DFT results

baddeleyite-type hafnium oxide, defect pair of Ca at the Hf position and F at the O position / r2SCAN / metastable E(0/-1) - E_VBM: 0.04 eV